Computed values

With PBEsol, we obtain for a neutral N vacancy (next to 4 Hf and 2 Y) in Y2HfN3 (I4/mmm) (30-atom cell) a density of states N(E) averaged over approximately EF ± 0.4 eV of 0.206 states/eV per atom. With r2SCAN, we obtain for the (010) V₂IrTe₆ surface (C2/m) (7.9-Å-thick slab) (remark: doubtful) a WF of 4.90 eV.